Simulation summary

At the vdW-DF-cx level, As_Sb× in In3As2Sb (P63mc, no. 186) (36-atom cell, from the pure elements) (remark: doubtful: it includes the strain energy of another functional's geometry) shows a formation energy of -0.37 eV. At the PET-OMAD-S (machine-learned potential) level, V_Al× (6-fold site) in SrLa2Ag2Al7 intermetallic (C2/m, no. 12) (36-atom cell, from the pure elements) shows a formation energy of 1.24 eV. According to HSE, V_Al× in strontium iron aluminum oxide (Sr2FeAlO6) (P4/mmm, no. 123) (40-atom cell, from the pure elements) (remark: doubtful: it includes the strain energy of another functional's geometry) has a formation energy of 12.96 eV. At the r2SCAN+D3(BJ) level, V_Ta× (site 1 of 2) in Ta2W2S3Se5 (Pm, no. 6) (24-atom cell, from the pure elements) shows a formation energy of 4.54 eV.